Simulation summary

Formula	System	Functional	Remark	Isotropic hyperfine parameter a for In-115 [MHz]	¹¹⁵In hyperfine coupling tensor principal component (smallest in magnitude) [MHz]	¹¹⁵In hyperfine coupling tensor principal component (intermediate in magnitude) [MHz]	¹¹⁵In hyperfine coupling tensor principal component (largest in magnitude) [MHz]
amorphous InGaZnO$_4$ cooled from the melt at 270 K/ps	In atom (neighbours O at 2.16, 2.23, 2.25, 2.32 and 2.34 Å; nearest metal Ga at 2.97 Å; 2.08 Å from the defect) with the most spin in its sphere at an O vacancy (charge +1; the missing O was bonded to 3 In and 1 Ga; nearest metals In at 2.1 Å, In at 2.3 Å, Ga at 2.7 Å, In at 2.8 Å and In at 3.6 Å)	LAK on r²SCAN geometries	not checked against measurements; a learned potential made the glass; it may ionize in a larger cell; the isotropic part lacks core polarization; this form is never the stable one in HSE06	5251	5170	5173	5411